Calculated properties

Compound & Case & Method & Remark & Result \\
\hline
transfer of SiI$_3$ from adsorbed cyclo[CH(SiI$_3$)CHCHCHCH] to the Si-terminated (112) face of tetragonal MoSi$_2$ to leave adsorbed Cp & - & harmonic transition-state theory on r2SCAN+rVV10//rev-vdW-DF2 & the same calculation in rev-vdW-DF2 missed its lab check on barriers; the surface itself rearranges & log10 of the reverse rate coefficient in s⁻¹ per surface site at 300 °C, for unit coverages of the reacting species -1.5 \\
CoH(PF$_3$)(ads) → Co(PF$_3$)(ads) + H(ads) on CoAl(110) with mixed Al/Co termination & - & harmonic transition-state theory on r2SCAN+rVV10//rev-vdW-DF2 & the same calculation in rev-vdW-DF2 missed its lab check on barriers; the energy of spin polarization is rev-vdW-DF2's; the program warned about an electronic state; may be too high, as its change with spin is borrowed; the slab's lower magnetic state isn't used & log10 of the reverse rate coefficient in s⁻¹ per surface site at 300 °C, for unit coverages of the reacting species 10.5 \\
the reaction O2* → 2 O* on Ru(0001) precovered with 2.9 C2H5 per nm² & 1.02 nm² cell & harmonic transition-state theory on r2SCAN+rVV10//rev-vdW-DF2 & the same calculation in rev-vdW-DF2 missed its lab check on clean surfaces' barriers; the layer rearranges into a higher form than its reference, and a lower one may exist; the search may have missed a lower arrangement of the layer; no saddle, as the path falls straight to the products & log10 of the reverse rate coefficient in s⁻¹ per surface site at 300 °C, for unit coverages of the reacting species -24.4 \\
the reaction SiHBr* → SiH* + Br* on Si-terminated tetragonal WSi2(112) & - & harmonic transition-state theory on optB88-vdW//rev-vdW-DF2 & the same calculation in rev-vdW-DF2 missed its lab check on barriers & log10 of the reverse rate coefficient in s⁻¹ per surface site at 300 °C, for unit coverages of the reacting species 8.1 \\
W(CH$_3$C(CH$_2$)(CH$_3$)N)((CH$_3$)$_3$CN) dissociation to W((CH$_3$)$_3$CN) + CH$_3$C(CH$_2$)(CH$_3$)N (all species adsorbed on W(110)) & - & harmonic transition-state theory on optB88-vdW//rev-vdW-DF2 & the same calculation in rev-vdW-DF2 missed its lab check on barriers; a bond is so stretched that an adsorbate may be little more than its pieces; a ligand is bound by another atom than usual & log10 of the reverse rate coefficient in s⁻¹ per surface site at 300 °C, for unit coverages of the reacting species 6.0 \\
reaction H$_2$* + F* → HF* + H* on Mo(110) precovered with 7.1 F per nm² & 1.12 nm² of surface per periodic cell & harmonic transition-state theory on r2SCAN+rVV10//rev-vdW-DF2 & the same calculation in rev-vdW-DF2 missed its lab check on clean surfaces' barriers; the layer rearranges into a higher form than its reference, and a lower one may exist; an adsorbed state may be short-lived & log10 of the reverse rate coefficient in s⁻¹ per surface site at 300 °C, for unit coverages of the reacting species 9.9 \\
reaction of adsorbed NH with adsorbed O to give adsorbed OH and adsorbed N on the Si-terminated (111) surface of CoSi$_2$ & - & harmonic transition-state theory on r2SCAN+rVV10//rev-vdW-DF2 & the same calculation in rev-vdW-DF2 missed its lab check on barriers; the surface itself rearranges & log10 of the reverse rate coefficient in s⁻¹ per surface site at 300 °C, for unit coverages of the reacting species 7.7 \\
loss of one Cl atom from adsorbed SiH$_2$Cl$_2$ to the surface, forming SiH$_2$Cl* and Cl*, on Si-terminated TiSi$_2$ (C54) (111) & - & harmonic transition-state theory on RPBE//rev-vdW-DF2 & only an estimate, as no saddle converged & log10 of the reverse rate coefficient in s⁻¹ per surface site at 300 °C, for unit coverages of the reacting species 9.0; log10 of the fraction of gas-phase collisions with the surface that lead to reaction at 300 °C -8.0 \\